Computed values

| crystal | space group | case | method | result |
|---|---|---|---|---|
| Co$_3$AgCu$_2$(11$\bar{2}$0) | P3m1, No. 156 | 7.7 Å thick layer | DFT-r2SCAN | mean distance to the nearest neighbour 2.414 Å; shortest distance between two atoms 2.296 Å |
| SrTl | Pm-3m | (110) surface, 8.5 Å film | DFT-r2SCAN | mean distance to the nearest neighbour 3.505 Å; distance between the film's outermost nuclei 5.787 Å; shortest distance between two atoms 3.486 Å |
| TaCu$_5$(101) | P4/mmm, No. 123 | 10.5 Å thick layer | DFT-r2SCAN | mean distance to the nearest neighbour 2.494 Å; distance between the film's outermost nuclei 9.393 Å; shortest distance between two atoms 2.406 Å |
| TaV2Mn3 | P4/mmm | (101) surface, 8.3 Å film | DFT-r2SCAN | mean distance to the nearest neighbour 2.386 Å; distance between the film's outermost nuclei 6.960 Å; shortest distance between two atoms 2.246 Å |
| HoAgTe$_2$(100) | P$\bar{4}$2$_1$m, No. 113 | 3.5 Å thick layer | DFT-PBEsol | mean distance to the nearest neighbour 2.711 Å; distance between the film's outermost nuclei 2.901 Å; shortest distance between two atoms 2.596 Å |
| CdHgSeTe(110) | Pmc2$_1$, No. 26 | 7.7 Å thick layer | DFT-HSE06 | mean distance to the nearest neighbour 2.643 Å; distance between the film's outermost nuclei 5.920 Å; shortest distance between two atoms 2.537 Å |
| calcium metagermanate(001) | C2/c, No. 15 | 10.7 Å thick layer | DFT-HSE06 | mean distance to the nearest neighbour 1.839 Å; distance between the film's outermost nuclei 9.649 Å; shortest distance between two atoms 1.694 Å |
| ULa$_2$O$_6$(11$\bar{2}$0) | P$\bar{3}$m1, No. 164 | 5.9 Å thick layer | DFT-HSE06 | mean distance to the nearest neighbour 2.142 Å; distance between the film's outermost nuclei 5.362 Å; shortest distance between two atoms 1.920 Å |